{"formula": "Zn4CsAs3", "sg": "No. 123", "xc": "HSE06", "calculated E_g (direct) [eV]": 0.59, "calculated energy gap including spin-orbit interaction [eV]": 0.48, "calculated smallest same-k valence-to-conduction gap with SOC [eV]": 0.48}
{"formula": "C11H17FN8O3", "sg": "No. 2", "xc": "HSE06", "calculated E_g (direct) [eV]": 3.97, "calculated energy gap including spin-orbit interaction [eV]": 3.93}
{"formula": "EuK3Si2O7", "sg": "No. 194", "xc": "r²SCAN", "calculated E_g (direct) [eV]": 0.76}
{"formula": "double perovskite InAgCs2F6", "sg": "No. 225", "xc": "HSE06", "calculated E_g (direct) [eV]": 4.14, "calculated energy gap including spin-orbit interaction [eV]": 4.09}
{"formula": "AlNiCuF6", "sg": "No. 163", "xc": "HSE06", "calculated E_g (direct) [eV]": 3.05}
{"formula": "PuNa2KI6", "sg": "No. 146", "xc": "HSE06", "calculated E_g (direct) [eV]": 2.93}
{"formula": "ScCuSe2", "sg": "No. 62", "xc": "r²SCAN", "calculated E_g (direct) [eV]": 1.30}
{"formula": "C15H13ClNO2PSe", "sg": "No. 2", "xc": "HSE06", "calculated E_g (direct) [eV]": 3.83, "calculated energy gap including spin-orbit interaction [eV]": 3.80}